How well do first-principles methods describe KCl (Pm-3m)?

### Bulk modulus
| source | value | notes |
|---|---|---|
| measured | 28.7 GPa | B2, high-pressure phase, extrapolated to zero pressure, static compression |
| measured | 22.2 GPa | CsCl structure, high-pressure phase, equation-of-state fit extrapolated to zero pressure, high-pressure X-ray diffraction |
| PET-MAD-S 1.6 (machine-learned potential) | 21.93 GPa | calculated |
| PBE+D3(BJ) | 22.59 GPa | calculated |
| LDA | 29.9 GPa | calculated |